First-principles data

| Crystal | Symmetry | Case | Method | Surface energy [J/m²] |
|---|---|---|---|---|
| Mg2HgSe3 | Cc, No. 9 | (13-3)-oriented surface | r2SCAN | 0.4 |